{"compound": "monoclinic LiInSe", "space_group": "C2/m", "method": "MACE-MPA-0 (machine-learned potential)", "lowest optical-branch frequency at the BZ center (negative for an imaginary mode) [cm-1]": -166.5}
{"compound": "rhombohedral W₂Zr₂C₃", "space_group": "R3m", "method": "PET-OMat-S (machine-learned potential)", "lowest optical-branch frequency at the BZ center (negative for an imaginary mode) [cm-1]": 60.26}
{"compound": "CsLaTi2O6", "space_group": "P4/mmm", "method": "SevenNet-0 (machine-learned potential)", "lowest optical-branch frequency at the BZ center (negative for an imaginary mode) [cm-1]": -257.0}
{"compound": "monoclinic FeMnB₈", "space_group": "P2/m", "method": "MACE-MPA-0 (machine-learned potential)", "lowest optical-branch frequency at the BZ center (negative for an imaginary mode) [cm-1]": 220.2}
{"compound": "trigonal AlIn₂P₃", "space_group": "P3m1", "system": "with the lattice vectors of In₂AlAs₃", "method": "PET-MAD-S 1.6+D3(BJ) (machine-learned potential)", "lowest optical-branch frequency at the BZ center (negative for an imaginary mode) [cm-1]": 57.16}
{"compound": "rhombohedral Pd₂Co₂Fe₃", "space_group": "R3m", "method": "EAM (force field)", "lowest optical-branch frequency at the BZ center (negative for an imaginary mode) [cm-1]": 44.34}
{"compound": "trigonal tellurium", "system": "(101̄0) biaxial strain, ε = -1.5%", "method": "PET-MAD-S 1.6+D3(BJ) (machine-learned potential)", "lowest optical-branch frequency at the BZ center (negative for an imaginary mode) [cm-1]": 87.49}
{"compound": "cubic rubidium cadmium trichloride", "space_group": "Pm3̄m", "system": "with the lattice vectors of CsCdCl₃", "method": "vdW-DF-C09", "lowest optical-branch frequency at the BZ center (negative for an imaginary mode) [cm-1]": 44.00}